Calculated properties

Task: estimate the PET-MAD-S 1.6+D3(BJ) (machine-learned potential) result for RhClI2 in C2/m, No. 12.
Answer: bulk modulus 23 GPa

Q: What does HSE12 give for Ag6Zn6Sn in C2/m, No. 12?
A: The density of states within about 0.4 eV of the Fermi level is 0.213 states/eV per atom.

Task: estimate the SCAN result for the neutral oxygen self-interstitial in hafnium germanate in P21212, No. 18 (24-atom supercell, referenced to the pure elements) (remark: doubtful: it includes the strain energy of another functional's geometry).
Answer: formation energy 2.09 eV

Task: estimate the GGA-PBEsol result for a neutral missing iron atom in FeCoPtNi5 in P4/mmm, No. 123 (supercell of 32 atoms).
Answer: mean outward shift of the defect site's first shell of neighbours -0.016 Å and largest shift of a host atom 0.024 Å

Q: What does HSE give for the (311) surface of L12 AuCu3 in Pm-3m (5.6 Å film) (remark: doubtful)?
A: The density of states within about 0.2 eV of the Fermi level is 0.286 states/eV per atom.

Task: estimate the PBE0 result for Cs8Ag3AuBi4 in C2/m, No. 12.
Answer: calculated band gap 1.93 eV

Task: estimate the HSE result for phosphorus replacing nitrogen (site 6 of 6) in YTa3N6 in P21/m, No. 11 (sublattice concentration 1/24).
Answer: calculated widest gap near the Fermi level 1.032 eV and calculated gap between filled and empty levels 1.032 eV

Task: estimate the r2SCAN+rVV10 result for a neutral La vacancy in La3MnGaS7 in P63 (24-atom cell) (remark: not the ground state).
Answer: calculated widest gap near the Fermi level 0.220 eV and calculated gap between filled and empty levels 0.220 eV